r²SCAN gives Zn on Ga's site with added H near the interface of Al2O3 on GaN(0001) (3.4 Å into the GaN from interface 1, the Ga face, (0001), of GaN against Al2O3) (remark: one site in one model; not checked against measurements) a binding energy of H relative to an interstitial H 5.1 Å into the GaN, EF at the VBM of GaN (positive = bound) of 1.00 eV, a ΔEb (positive if bound) with respect to H_i 5.1 Å deep in the GaN, EF at midgap(GaN) of 1.20 eV and a binding energy (positive if bound) relative to interstitial H 5.1 Å into the GaN, Fermi level at the CBM of GaN of 0.98 eV.
r²SCAN gives an N vacancy plus H close to the interface between HfO2 and the (0001) face of GaN (Ga-face GaN(0001)/HfO2, interface no. 1, 1.5 Å on the GaN side) (remark: one site in one model; the defect moves or rebonds away from this site; includes a wider rearrangement of the stack; its depth differs with its charge; not checked against measurements) a binding energy (positive if bound) relative to interstitial H 5.1 Å into the GaN, Fermi level at the CBM of GaN of 0.45 eV.